Calculated properties

- rhombohedral BiI3 (R-3): HSE calculated bandgap 3.23 eV; vs experiment: band gap = 1.7 eV (direct)
- beta-nickel monoaluminide: vdW-DF2 formation energy from the elements -0.63 eV per atom; vs experiment: formation enthalpy = -118.5 kJ/mol, or -0.6141 eV/atom (298 K)